formula & case & functional & remark & result \\
\hline
initially clean Si(100)-p(2×2) with buckled dimers after adsorption of 3.4 Br atoms per nm² & A = 1.18 nm² per surface cell & r²SCAN+rVV10 & from a provisional projection & initial-state average ICOHP of the back bonds to Si left unbroken, for surface Si that gains 1 added Br neighbours -5.59 eV; post-modification mean ICOHP of surviving Si-Si back bonds at surface Si bonded to 1 added Br -5.26 eV \\
initially bare α-quartz SiO2(0001), closed by siloxane bridges, after adsorbing 3.5 HCl per nm² & 1.44 nm² cell & r²SCAN+rVV10 & a rebuilt layer, which a real surface needn't reach; from a provisional projection & average ICOHP per intact O–Si backbond prior to modification, for raised surface O coordinated to 1 added H -9.09 eV; average ICOHP(O–Si) after modification over the back bonds that remain intact for a lifted surface O bound to 1 added H -9.46 eV \\